{"compound": "K3Ag2MnBr9", "space_group": "P-3m1", "method": "r²SCAN+U+rVV10", "ΔHf [eV atom⁻¹]": -1.16}